{"formula": "In2AsSb", "sg": "P-4m2", "xc": "PBE+D3", "remark": "without LO-TO splitting", "highest phonon wavenumber at q = 0 (without LO–TO splitting) [cm-1]": 201}
{"formula": "PbSnSSe", "sg": "R3m", "xc": "GGA-PBE", "remark": "without LO-TO splitting", "highest phonon wavenumber at q = 0 (without LO–TO splitting) [cm-1]": 181}